DFT results

With transition-state theory on ωB97M-V//r2SCAN+rVV10, we obtain for the reaction [C4H10O2Si]H* + Ru(EtCp)2 → [C4H10O2Si]Ru(EtCp)* + EtCpH (Ru(EtCp)2 = bis(ethylcyclopentadienyl)ruthenium) at a full inhibitor layer of butyltrihydroxysilane (bound by Si(nBu)(OH)3 + H* → SiC4H11O2* + H2O; 2.8 per nm²), less one molecule per cell, on a-SiO2 with an OH site density of 4.1 sites/nm² (1.45 nm² slab cell, gas phase at 10 Pa) (remark: not checked against measurements; one patch of a glass that a learned potential made; the separated products may be too high; the slab has a lower form; with estimated vibrations) a decadic logarithm of the rate constant for release of the gaseous product from the surface in s⁻¹ at 250 °C of 6.9.